Simulation summary

Calculations on tantalum on the germanium site (Ta(Ge)) in zinc-blende GeSi (F-43m, No. 216) with DD-RSH-CAM yield a distance between Ta and its nearest neighbor Si in the +1 charge state of 2.46 angstrom, a Ta displacement from the ideal lattice site, charge state +1 of 0.83 angstrom, a distance between Ta and its nearest neighbor Si in the 0 charge state of 2.46 angstrom, a Ta displacement from the ideal lattice site, charge state 0 of 0.20 angstrom, a distance between Ta and its nearest neighbor Si in the -1 charge state of 2.45 angstrom and a Ta displacement from the ideal lattice site, charge state -1 of 0.08 angstrom.

With r²SCAN, we obtain for the tantalum interstitial (Ta(i)) in diamond cubic silicon (Fd-3m, No. 227) (remark: this charge state isn't settled) a distance between Ta and its nearest neighbor Si in the +1 charge state of 2.42 angstrom.